r²SCAN predicts that tetragonal Zr2SiAsS2 (space group P-4m2) has a CIE L* of 71, a CIE 1976 a* coordinate of -2, a b* value of 1 and a CIE 1976 a,b chroma of 2.